With r2SCAN meta-GGA, we obtain for the dilute limit of Co doping in antiperovskite Mn3CuN (space group Pm-3m) (remark: it replaces Cu) a heat of solution ΔH_sol at the solubility limit of 0.55 eV, a solute relaxation volume of -2.1 Å³ per solute atom and a solute magnetic moment of 2.0 Bohr magnetons. With r2SCAN meta-GGA, we obtain for the dilute limit of Si doping in tetragonal HfNi4P2 (space group P42/mnm) (remark: it replaces P) a heat of solution ΔH_sol at the solubility limit of 0.31 eV and a solute relaxation volume of 1.4 Å³ per solute atom. With r2SCAN meta-GGA, we obtain for the dilute limit of Zn doping in orthorhombic Hf2Ga3 (space group Fdd2) (remark: it replaces Ga) a heat of solution ΔH_sol at the solubility limit of 0.16 eV and a solute relaxation volume of -0.5 Å³ per solute atom. Calculations on the dilute limit of Co doping in β-NiAl with r2SCAN meta-GGA (remark: it replaces Ni) yield a heat of solution ΔH_sol at the solubility limit of 0.14 eV, a solute relaxation volume of 0.0 Å³ per solute atom and a solute magnetic moment of 1.1 Bohr magnetons. With r2SCAN meta-GGA, we obtain for the dilute limit of Ru doping in cubic YMgCu4 (space group F-43m) (remark: it replaces Cu) a heat of solution ΔH_sol at the solubility limit of 0.24 eV and a solute relaxation volume of 1.4 Å³ per solute atom. Calculations on the dilute limit of Mn doping in tetragonal EuCo2As2 (space group I4/mmm) with r2SCAN meta-GGA (remark: it replaces Co) yield a heat of solution ΔH_sol at the solubility limit of 0.66 eV, a solute relaxation volume of 4.4 Å³ per solute atom and a solute magnetic moment of -3.3 Bohr magnetons. Calculations on the dilute limit of Rh doping in C40 TaSi2 (space group P6222) with r2SCAN meta-GGA (remark: it replaces Ta) yield a heat of solution ΔH_sol at the solubility limit of 1.40 eV, a solute relaxation volume of -3.7 Å³ per solute atom and a vacancy–solute binding energy at the most strongly binding neighbor site of 0.74 eV. Calculations on the dilute limit of Pd doping in permingeatite (Cu3SbSe4) with r2SCAN meta-GGA (remark: it replaces Sb) yield a heat of solution ΔH_sol at the solubility limit of 0.65 eV and a solute relaxation volume of -17.0 Å³ per solute atom. Calculations on the dilute limit of Sn doping in rutile IrO2 with r2SCAN meta-GGA (remark: it replaces Ir) yield a heat of solution ΔH_sol at the solubility limit of 0.65 eV and a solute relaxation volume of 4.4 Å³ per solute atom. With r2SCAN meta-GGA, we obtain for the dilute limit of As doping in V2GaC MAX phase (remark: it replaces Ga) a heat of solution ΔH_sol at the solubility limit of 0.39 eV and a solute relaxation volume of -0.8 Å³ per solute atom. With r2SCAN meta-GGA, we obtain for a dilute Sn solute in WRu3 (space group P-6m2) (remark: it replaces Ru) a heat of solution ΔH_sol at the solubility limit of 0.29 eV and a solute relaxation volume of 6.0 Å³ per solute atom. With r2SCAN meta-GGA, we obtain for the dilute limit of Sn doping in cubic Laves phase LaAl2 (space group Fd-3m) (remark: it replaces Al) a heat of solution ΔH_sol at the solubility limit of 0.39 eV and a solute relaxation volume of 8.4 Å³ per solute atom. Calculations on dilute O replacing N in antiperovskite Ti3AlN with r2SCAN meta-GGA yield a heat of solution ΔH_sol at the solubility limit of 0.40 eV and a solute relaxation volume of -0.4 Å³ per solute atom. With r2SCAN meta-GGA, we obtain for the dilute limit of Ta doping in rhombohedral SrRuO3 (space group R-3c) (remark: it replaces Ru) a heat of solution ΔH_sol at the solubility limit of -0.02 eV and a solute relaxation volume of 4.2 Å³ per solute atom. Calculations on the dilute limit of Ni doping in cubic CrSi (space group P213) with r2SCAN meta-GGA (remark: it replaces Cr) yield a heat of solution ΔH_sol at the solubility limit of 0.29 eV, a solute relaxation volume of -2.9 Å³ per solute atom and a solute magnetic moment of -0.2 Bohr magnetons. Calculations on a dilute W solute in rock-salt TiN (space group Fm-3m) with r2SCAN meta-GGA (remark: it replaces Ti) yield a heat of solution ΔH_sol at the solubility limit of 0.89 eV and a solute relaxation volume of 1.1 Å³ per solute atom.